Within r2SCAN+rVV10, Sb8Se24Sn5Tl4 (No. 12) is found to have a plasma frequency ωp of 0.52 eV, an RMS Fermi velocity of 1.85 ×10⁵ m/s, a ρ·λ of 369 ×10⁻¹⁶ Ω m², a smallest principal plasma frequency of 0.25 eV, a highest plasma frequency ωp in any direction of 0.73 eV and a resistivity scaling figure of merit ρλ for the best axis of 207 ×10⁻¹⁶ Ω m².